Q: What does DFT (PBEsol) give for the (100) surface of PdCuIn4 (space group I422) (13.2 Å film)?
A: The surface energy is 0.9 J/m2.

Task: estimate the DFT-LDA result for the trinickel boride (100) surface (space group Cmcm) (film thickness 4.1 Å) (remark: doubtful: it includes the strain energy of another functional's geometry).
Answer: surface energy 3.2 J/m2

Q: What does DFT (PBEsol) give for the CsC<sub>2</sub>N<sub>5</sub> (001) surface (space group C2/c) (film thickness 12.0 Å)?
A: The surface energy is 0.1 J/m2.

Task: estimate the optB88-vdW result for a (11-20)-oriented surface of Mg<sub>6</sub>Pd<sub>2</sub>Cu intermetallic (space group P-3m1) (film thickness 6.9 Å) (remark: doubtful: it includes the strain energy of another functional's geometry).
Answer: surface energy 0.9 J/m2

Q: What does DFT (PBEsol) give for a (100)-oriented surface of RhCo intermetallic (space group I4<sub>1</sub>/amd) (film thickness 3.6 Å)?
A: The surface energy is 2.7 J/m2.

Q: What does r2SCAN+rVV10+SOC give for a (10-10)-oriented surface of FrSnAs (francium tin arsenide) (space group P6<sub>3</sub>mc) (film thickness 11.0 Å) (remark: doubtful: it includes the strain energy of another functional's geometry)?
A: The surface energy is 0.5 J/m2.

Task: estimate the r2SCAN+SOC result for a (010)-oriented surface of PdAg<sub>4</sub>Sn intermetallic (space group C2/m) (film thickness 6.4 Å) (remark: doubtful: it includes the strain energy of another functional's geometry).
Answer: surface energy 0.9 J/m2

Q: What does r2SCAN meta-GGA give for a (11-20)-oriented surface of SrNiGe<sub>2</sub> (strontium nickel germanide) (space group R-3m) (film thickness 6.0 Å)?
A: The surface energy is 0.9 J/m2.

Task: estimate the PET-MAD-S 1.6 (machine-learned potential) result for a (010)-oriented surface of La<sub>2</sub>PtCuGe<sub>4</sub> (lanthanum platinum copper germanide) (space group Amm2) (film thickness 4.3 Å).
Answer: surface energy 1.0 J/m2

Q: What does HSE06 hybrid DFT give for the SrLaAsS (11-20) surface (space group R3m) (film thickness 6.5 Å)?
A: The surface energy is 1.0 J/m2.

Task: estimate the PET-OMAD-S (machine-learned potential) result for the (001) surface of Zr2InN (space group Cmcm) (6.9 Å film).
Answer: surface energy 1.3 J/m2

Q: What does r2SCAN meta-GGA give for the HgZn<sub>2</sub>SSe<sub>2</sub> (010) surface (space group Imm2) (film thickness 4.0 Å)?
A: The surface energy is 0.3 J/m2.

Task: estimate the PET-MAD-S 1.6 (machine-learned potential) result for a (110)-oriented surface of BaPdP (barium palladium phosphide) (space group I4<sub>1</sub>md) (film thickness 12.4 Å).
Answer: surface energy 0.7 J/m2

Task: estimate the r2SCAN meta-GGA result for a (10-10)-oriented surface of Sc<sub>2</sub>Zn<sub>3</sub>Al intermetallic (space group P6<sub>3</sub>/mmc) (film thickness 4.5 Å).
Answer: surface energy 1.4 J/m2

Task: estimate the HSE06 hybrid DFT result for the BaIr<sub>2</sub>BAs (100) surface (space group I4mm) (film thickness 11.9 Å) (remark: doubtful: it includes the strain energy of another functional's geometry).
Answer: surface energy 1.3 J/m2

Task: estimate the DFT-LDA result for the CuGe<sub>3</sub>As<sub>4</sub> (110) surface (space group Pmn2<sub>1</sub>) (film thickness 10.4 Å).
Answer: surface energy 0.6 J/m2

Task: estimate the r2SCAN meta-GGA result for the Ti<sub>2</sub>GaN MAX phase (10-10) surface (film thickness 10.3 Å).
Answer: surface energy 2.7 J/m2

Q: What does WC give for a (001)-oriented surface of BaAuGa<sub>2</sub> intermetallic (space group Cmcm) (film thickness 7.2 Å) (remark: doubtful: it includes the strain energy of another functional's geometry)?
A: The surface energy is 0.8 J/m2.

Task: estimate the DFT (PBEsol) result for the Hf<sub>3</sub>NbCN<sub>2</sub> (100) surface (space group I4mm) (film thickness 9.0 Å).
Answer: surface energy 1.8 J/m2

Task: estimate the r2SCAN meta-GGA result for the indium(I) selenide (0001) surface (space group P6<sub>3</sub>/mmc) (film thickness 11.3 Å).
Answer: surface energy 0.2 J/m2

Q: What does DFT (PBEsol) give for a (100)-oriented surface of MoPt<sub>2</sub> intermetallic (space group Immm) (film thickness 8.2 Å)?
A: The surface energy is 2.8 J/m2.

Q: What does r2SCAN+SOC give for the (010) surface of Y6C2PS3 (space group C2/m) (5.6 Å film)?
A: The surface energy is 2.0 J/m2.

Task: estimate the DFT (PBEsol) result for a (11-20)-oriented surface of PdAu<sub>2</sub> intermetallic (space group R-3m) (film thickness 5.7 Å).
Answer: surface energy 1.5 J/m2

Q: What does r2SCAN+D3(BJ) give for a (10-11)-oriented surface of Rh<sub>2</sub>AgSn<sub>4</sub> intermetallic (space group R-3m) (film thickness 7.3 Å)?
A: The surface energy is 1.1 J/m2.

Q: What does HSE06 hybrid DFT give for the ordered Cd<sub>0.25</sub>Hg<sub>0.5</sub>Zn<sub>0.25</sub>S (100) surface (space group I-42m) (film thickness 14.3 Å)?
A: The surface energy is 0.7 J/m2.

Q: What does DFT-LDA give for the Y<sub>3</sub>GeTe<sub>2</sub> (100) surface (space group Immm) (film thickness 4.2 Å) (remark: doubtful: it includes the strain energy of another functional's geometry)?
A: The surface energy is 1.1 J/m2.

Q: What does WC give for the (110) surface of Zr2Pd2AlSb (space group I-42d) (11.0 Å film) (remark: doubtful: it includes the strain energy of another functional's geometry)?
A: The surface energy is 1.9 J/m2.

Q: What does SG4 give for AgCa2N(001) (space group Cmcm) (7.3 Å film) (remark: doubtful: it includes the strain energy of another functional's geometry)?
A: The surface energy is 0.7 J/m2.

Task: estimate the DFT (PBEsol) result for the (110) surface of Nb2VW (space group Fm-3m) (9.0 Å film).
Answer: surface energy 2.6 J/m2

Q: What does MACE-MPA-0 (machine-learned potential) give for the (010) surface of HgTl2SnI4 (space group C2/m) (9.3 Å film)?
A: The surface energy is 0.1 J/m2.

Q: What does r2SCAN meta-GGA give for a (0001)-oriented surface of Fe<sub>3</sub>Pt intermetallic (space group P6<sub>3</sub>/mmc) (film thickness 19.2 Å)?
A: The surface energy is 2.0 J/m2.

Q: What does rev-vdW-DF2 give for the ordered HfTa<sub>0.5</sub>Nb<sub>0.5</sub>Ge (001) surface (space group Immm) (film thickness 7.3 Å) (remark: doubtful: it includes the strain energy of another functional's geometry)?
A: The surface energy is 1.9 J/m2.